Calculated properties

r2SCAN meta-GGA gives In1 Pd1 [Pm3̄m] a C44 of 55.50 GPa, a νH of 0.381, a vL (polycrystal) of 4.105 km s⁻¹, a transverse acoustic velocity vT in polycrystalline form of 1.799 km s⁻¹ and a θD from elastic constants of 233.2 K. GW (G0W0 from PBE) predicts that Ga1 In2 N4 Y1 [Pm] (-1% uniaxial strain along [001]) has a calculated direct gap Eg,dir of 1.300 eV. r²SCAN+D4 predicts that In2 N1 P1 [P3m1] has a D(E) averaged from about 0.2 eV below to about 0.2 eV above EF of 0.100 states/eV per atom. r2SCAN meta-GGA predicts that Co1 Ru3 [Pmm2] (on the lattice of Ru3Rh) has a mean distance to the closest neighbouring atom of 2.635 Å and a ⟨dNN⟩ (Co site, 12-fold coordination) of 2.671 Å. SevenNet-0 (machine-learned potential) predicts that NaLaTi₂O₆ (sodium lanthanum titanate) [P4/mmm] has a bulk modulus K of 173 GPa. rev-vdW-DF2 gives Bi3 Sb1 Se3 Te3 [R3m] (+4.5% shear strain between [11-20] and [1-100]) (remark: doubtful: the gap is so narrow that the bands may be crossed or inverted) a calculated energy gap of 0.14 eV. DFT (PBE) gives As2 Bi1 O10 Sb1 [P1̄] (+1% biaxial strain in the (100) plane) an effective mass of electrons of 0.70 m0. DFT (PBEsol) predicts that ordered GaAs₀.₇₅P₀.₂₅ [Cm] (-3% biaxial strain in the (001) plane) has a directional harmonic mean hole mass ⟨1/mh*⟩⁻¹ of 0.160 m0, an E_strained − E_unstrained of 18.89 meV atom⁻¹ and an average in-plane normal stress (+ tensile, − compressive) of -4.663 GPa.